Simulation summary

Task: estimate the r2SCAN with spin–orbit coupling result for RhKFr$_2$F$_6$ (No. 225).
Answer: spin-orbit split-off energy 0.24 eV, valence-band spin splitting 0.00 meV, valence-band spin-splitting coefficient α 0.00 eV Å, CB spin splitting 0.00 meV and spin-splitting coefficient α for conduction electrons 0.00 eV Å

Q: What does r2SCAN with spin–orbit coupling give for YNaSe$_2$ (No. 166)?
A: The spin-orbit split-off energy is 0.41 eV, the valence-band spin splitting is 0.00 meV, the valence-band spin-splitting coefficient α is 0.00 eV Å, the CB spin splitting is 0.00 meV and the spin-splitting coefficient α for conduction electrons is 0.00 eV Å.